Simulation summary

ScMg4Zr2 (space group I4/mmm)
functional: r2SCAN meta-GGA
cell volume per atom: 22.8 Å³/atom

C28H20Cl6FeN4 (space group P-1)
functional: r2SCAN+rVV10
bulk modulus B: 13 GPa

Rb2TlVCl6 (space group P2_1/m)
functional: r2SCAN+U+rVV10
DOS-weighted average of E − E_VBM over occupied V 3d states: -1.76 eV
Cl 3p orbital occupancy per atom: 5.6
DOS-weighted average of E − E_VBM over occupied Cl 3p states: -2.16 eV

CeRu3B2 (space group P6/mmm)
functional: r2SCAN meta-GGA
imaginary dielectric function ε2 (interband only) at 3 eV: 18
imaginary dielectric function ε2 (interband only) at 5 eV: 8.6